DFT results

Task: estimate the optB88-vdW result for cubic Mg-Ti-Ir-Zn compound MgTiIrZn [No. 216].
Answer: formation energy from the elements -0.51 eV atom⁻¹

Task: estimate the HSE06 result for monoclinic Be₂ZnCdSe₄ (beryllium zinc cadmium selenide) [No. 6] (remark: doubtful: it includes the strain energy of another functional's geometry).
Answer: energy of mixing ΔE_mix (reference states: BeZnSe₂ and BeCdSe₂, both in space group Pmn21) 6.095 meV/atom

Task: estimate the PBEsol result for tetragonal Au-In-Pd compound AuInPd₂ [No. 99] (remark: doubtful: the cell is unstable against strain in DFT).
Answer: elastic modulus C11 144.3 GPa, elastic modulus C12 160.7 GPa, elastic modulus C13 133.6 GPa, elastic modulus C33 257.6 GPa and elastic modulus C44 45.55 GPa

Task: estimate the LDA result for CdMgSSe [R3m] (+0.75% biaxial strain in the (0001) plane).
Answer: computed lowest direct band-gap energy E_dir 1.121 eV